Calculated properties

At the HSE06 on r2SCAN geometries level, interstitial B at the Si core of the basal 30° Shockley partial in SiC (space group P63mc) (4H polytype, Burgers vector 1/3⟨1-100⟩, line along ⟨11-20⟩, glide plane (0001), core structure: glide set, with its core atoms paired along the line, one defect per 12.3 Å of line) (remark: not checked against measurements) shows a Fermi level above the bulk VBM at which the defect in the bulk changes between charge states +1 and -1 of 2.61 eV. At the r2SCAN+rVV10 level, antipolar Pbca-HfO2 with 6.25% of the host cations replaced by lithium and 4.69% of the oxygen sites left vacant to compensate (no applied stress, one SQS realization with cell contents Hf30Li2O61) shows an effective coordination number of lithium of 4.4, an average length of bonds to Li of 2.075 Å, an effective coordination number of hafnium of 6.6, an average length of bonds to Hf of 2.121 Å, an effective coordination number of oxygen of 3.4 and an average length of bonds to O of 2.119 Å.